First-principles data

Crystal & Symmetry & Theory & Remark & Result \\
\hline
MnSnRuO6 & P42nm & r²SCAN+U & - & volume per atom 10.7 Å³ per atom \\
Ti4GaSn & C2/m & r2SCAN & - & bulk modulus 125 GPa \\
Li3Y3ZrO8 & C222 & r2SCAN & - & formation energy relative to the convex hull 53 meV/atom; E_coh 6.31 eV atom⁻¹; crystal density 4.25 g cm⁻³ \\
Ba2CaGa2As4 & C2/m & r²SCAN+rVV10 & - & average atomic basin volume of barium from Bader analysis 28.3 Å³; average atomic basin volume of calcium from Bader analysis 13.9 Å³; average atomic basin volume of gallium from Bader analysis 16.7 Å³; average atomic basin volume of arsenic from Bader analysis 34.0 Å³ \\
Fe3Rh12Pt & P4/mmm & r2SCAN & - & nearest-neighbour Fe–Rh distance 2.66 Å; smallest rhodium–rhodium separation d_min 2.66 Å; nearest-neighbour Rh–Pt distance 2.68 Å \\
Tl4Dy3ErS8 & R-3m & HSE06 & 4f levels left out & computed electronic band gap Eg with SOC included 1.87 eV \\
CeAgSn & P63mc & r2SCAN & - & n(Ce 5d) per atom summed over filled states 2.1; centre of gravity of the occupied Ce 5d states with respect to the Fermi energy -2.31 eV; n(Ce 4f) per atom summed over filled states 1.2; centre of gravity of the occupied Ce 4f states with respect to the Fermi energy -0.60 eV; n(Ag 4d) per atom summed over filled states 9.7; centre of gravity of the occupied Ag 4d states with respect to the Fermi energy -5.20 eV \\
LiH2As3O9 & P21/c & r2SCAN & - & c-axis hole effective mass 7.1 m₀; mh* (∥ b) 20 m₀ \\
YCo2In & Pmma & r2SCAN & - & g(EF) 0.55 per eV per atom \\
Cu7ZnAl4 & P-1 & r2SCAN & - & formation energy per atom -0.17 eV atom⁻¹ \\
CoTi(SO4)3 & Cc & r²SCAN+U & - & average Bader charge of Co 1.57 e; average Bader charge of Ti 2.50 e; average Bader charge of S 4.14 e; average Bader charge of O -1.37 e \\
Y3Al4Ge2 & C2/m & r2SCAN & - & wavelength at the reflectance minimum 420 nm; reflectivity at the dip wavelength 48 % \\